Simulation summary

At the rev-vdW-DF2 level, the band of the rock of CH3 bonded to C (mixed with the motion of the slab's own bonds; skeletal bend at Mo bonded to three N and Si; the 5th highest in wavenumber of 5 such; one mode per cell) at the reacting site after the step Si-H* + Mo(NtBu)2(NMe2)2 → Si-Mo(NtBu)2(NMe2)* + HNMe2 on H-saturated Si(100)-2×1 (two H per dimer, one on each Si) (1.2 nm² cell) (remark: not checked against measurements; the product may have lower forms; less sure, as it couples to atoms that were held) shows an infrared band strength per cell for out-of-plane polarisation of 0.2 km/mol.